Simulation summary

alpha-quartz silicon dioxide, Cu interstitial (Cu$_{i}$), charge +2, spin 1/2, about C1 symmetry, nucleus: Cu with 4 O at 1.89 to 2.26 Å, part of the defect and with the most spin by PBEsol on HSE06 geometries (remark: transition-metal guests' couplings missed their lab check; the orbital term is left out, and may be large) -> ⁶³Cu anisotropic hyperfine constant b (A∥ = a + 2b) 217 MHz
Ga-for-Ge substitution in suspended single-layer GeSe with puckered (phosphorene-like) structure by HSE06 -> stable charge state, max. 1 e, minimum stable defect charge q$_{min}$ -1 e
clean Ru(0001), ordered monolayer of the phosphonic acid C2H7O3P (R-PO(OH)2 → RPO3H* + ½ H2, R = ethyl), coverage 3.97 molecules nm⁻², 1 per surface cell by optB88-vdW on rev-vdW-DF2 geometries (remark: this kind of calculation missed its lab check; such changes were mostly too negative; noisy by about 0.05 eV) -> Φ$_{coated}$ − Φ$_{uncoated}$ -2.52 eV
SiCl2CH2CHCH2 adsorbed on Ni/Si-terminated NiSi(010) (axes b < a < c) by optB88-vdW//rev-vdW-DF2 (remark: the same calculation in rev-vdW-DF2 missed its lab check) -> formation energy with CH$_4$(g), SiH$_4$(g), HCl(g) and H$_2$(g) as reference species -1.44 eV